ordered Mg0.8Zn0.2Se (R3m), Zn-site vacancy (VZn), in the growth that favours it most
functional: r²SCAN+rVV10 with HSE06 band edges
remark: further charges may be stable
defect formation energy ΔH_D,q (q = +3, E_F = E_V): 1.11 eV
defect formation energy ΔH_D,q (q = +2, E_F = E_V): 0.86 eV
defect formation energy ΔH_D,q (q = 0, E_F = E_V): 2.38 eV
defect formation energy ΔH_D,q (q = -1, E_F = E_V): 3.06 eV
defect formation energy ΔH_D,q (q = -2, E_F = E_V): 4.90 eV

BiTeO4 (C2), neutral O-site vacancy (VO), site 4c at 0.07 0.77 0.41, O-rich
functional: DFT-r2SCAN
E_form: 1.8 eV

AlTa4C3 MAX phase, dilute V dopant
functional: DFT-r2SCAN
remark: it replaces Ta; with a chemical potential of -1.0 eV for the replaced atom
dissolution energy from the elemental solute: -0.95 eV

Bi2S6O21 (P-1), interstitial Cu
functional: r²SCAN+rVV10 with HSE06 band edges
remark: further charges may be stable
zero-phonon transition energy for hole capture by the q = -1 defect: 3.03 eV
lattice relaxation energy for hole capture by the -1 charge state: 1.23 eV
average vibrational quantum for hole capture by a center of charge -1: 55 meV
classical barrier ΔE_b for non-radiative hole capture in the -1 charge state: 0.66 eV
PL peak position for radiative hole capture by the -1 charge state: 1.80 eV
spectral width of the emission at T = 300 K (h⁺ capture, initial q = -1): 0.69 eV

MoErO4F (P2_1/c), Co substitutional on Mo (CoMo)
functional: r²SCAN with HSE06 band edges
no. of unpaired electrons for defect charge +1: 2
no. of unpaired electrons for defect charge -1: 4
no. of unpaired electrons for defect charge -2: 5
no. of unpaired electrons for defect charge -3: 4

cadmium silicon phosphide chalcopyrite, neutral Cd-site vacancy (VCd), Cd-rich
functional: DFT-r2SCAN
energy of formation with atoms fixed at their unrelaxed positions: 3.65 eV

alpha-quartz silica, O-site vacancy paired with an Al substitutional on Si (VO–AlSi)
functional: DFT-HSE06
remark: shallow levels aren't counted
highest thermodynamically stable charge state: 1 e
lowest stable charge state: -1 e

SnPbTe2 (R3m), native Pb interstitial (Pb_i), in the growth that favours it most
functional: r²SCAN+rVV10 with HSE06 band edges
remark: further charges may be stable
energy of defect formation with the Fermi level at the gap centre: 1.30 eV

m-hafnia, H interstitial defect (H_i)
functional: r²SCAN with HSE06 band edges
trap level E_t − E_v (-1/+1): 3.89 eV
trap depth E_c − E_t (-1/+1): 1.80 eV

Ir3Si5 (P2_1/c), C substitutional on Si (CSi), site 4e at 0.45 0.22 0.31, in the growth that favours it most
functional: r²SCAN with HSE06 band edges
remark: further charges may be stable
energy of defect formation with the Fermi level at the gap centre: 3.50 eV

NaCs2C6N9 (11-20) (P6_3/m), N termination above a half layer of C4N4, a half layer of C4N4, N and N, from the bulk band edges
functional: DFT-HSE06
electron affinity: 1.6 eV

ordered Mg0.5Zn0.5Se (I-42d), neutral Zn-site vacancy (VZn), Zn-rich
functional: r²SCAN+rVV10
E_form: 4.3 eV

In5S8 (331) (F-43m), a half layer of S termination above 2 In
functional: DFT-r2SCAN
vacuum work function: 6.5 eV

disodium cyanamide (20-1) (C2/m), N termination above Na, from the bulk band edges
functional: DFT-HSE06
VBM depth below vacuum: 5.1 eV

ordered Ga0.2Al0.8P (Imm2), Al-site vacancy (VAl), site 4d at 0 0.4 0, in the growth that favours it most
functional: r²SCAN with HSE06 band edges
remark: further charges may be stable
defect formation energy ΔH_D,q (q = +3, E_F = E_V): 0.83 eV
defect formation energy ΔH_D,q (q = +2, E_F = E_V): 1.73 eV
defect formation energy ΔH_D,q (q = +1, E_F = E_V): 2.45 eV
defect formation energy ΔH_D,q (q = 0, E_F = E_V): 4.02 eV
defect formation energy ΔH_D,q (q = -1, E_F = E_V): 4.85 eV
defect formation energy ΔH_D,q (q = -2, E_F = E_V): 6.34 eV

MoTmO4F (C2/m)
functional: r²SCAN with HSE06 band edges
remark: only lower bounds
p-type pinning energy E_pin(p) − E_VBM: 2.79 eV